Simulation summary

Compound & Symmetry & Theory & Remark & Result \\
\hline
TiPtNiZn & I-4m2 & SevenNet-0 (machine-learned potential) & doubtful: it relaxed to a cell whose proportions differ from the given one's by over 8% & VRH shear modulus G 24.19 GPa; polycrystalline Young's modulus (Hill) 69.11 GPa; elastic constant C$_{11}$ 189.5 GPa; elastic constant C$_{12}$ 141.3 GPa; elastic constant C$_{13}$ 152.9 GPa; elastic constant C$_{33}$ 174.7 GPa \\
In$_{4}$AlP$_{3}$As$_{2}$ & Imm2 & PET-OMAD-S (machine-learned potential) & - & VRH shear modulus G 29.37 GPa; polycrystalline Young's modulus (Hill) 76.24 GPa; Poisson's ratio (Voigt–Reuss–Hill average) 0.298; empirical-model Hv 4.435 GPa; polycrystalline longitudinal elastic wave velocity v$_{l}$ 4.620 km/s; polycrystalline transverse sound velocity 2.479 km/s \\